PtCs2ClF5 (space group I4mm) by DFT-LDA (remark: doubtful: the cell and its end members may not have kept one structure) -> energy of mixing from Cs2PtF6 and Cs2PtCl6 in the Fm-3m structure 17.89 meV/atom
Cs2PtCl3F3 (space group Fmm2) by r2SCAN+SOC (remark: doubtful: the cell and its end members may not have kept one structure) -> energy of mixing from Cs2PtF6 and Cs2PtCl6 in the Fm-3m structure 32.77 meV/atom